{"formula": "RbCo2O3", "sg": "Cc", "xc": "r2SCAN+U", "max. atomic moment [Bohr magnetons]": 2.72, "net magnetization [T]": 0.13, "energetic preference for ferromagnetism over the lowest-lying alternative ordering [meV per magnetic atom]": -133}
{"formula": "Mn2BaSi2", "sg": "I4/mmm", "xc": "r2SCAN meta-GGA", "max. atomic moment [Bohr magnetons]": 3.83, "net magnetization [T]": 0.00, "magnitude of the spin polarisation P at the Fermi energy [%]": 0.0, "energetic preference for ferromagnetism over the lowest-lying alternative ordering [meV per magnetic atom]": -155.2}